| compound | space group | system | functional | remark | result |
|---|---|---|---|---|---|
| hexagonal MnTlBO3 | P63/mmc, hexagonal | - | DFT-r2SCAN | - | magnetization M 0.00 μB/atom |
| MgCdSSe | P3m1 | -2.4% biaxial strain in the (10-10) plane, other dimensions held | DFT-r2SCAN | without LO-TO splitting | ω_max(Γ) 337 cm-1 |
| MoReSe4 | P-6m2 | - | rev-vdW-DF2 | - | volume 20.3 Å^3/atom |
| hexagonal ZrSiC2 | P63mc, hexagonal | - | PBE+SOC | - | directionally averaged hole effective mass (harmonic mean) 0.233 m_e |